Calculated properties

Formula	Space group	Method	Result
Bi1 K1 O6 Pb1 Te1	P2_1	r2SCANh	net moment 0.00 μB/atom
Bi1 K1 Na1 S2	P-1	r2SCAN+rVV10	volume 29.0 Å³/atom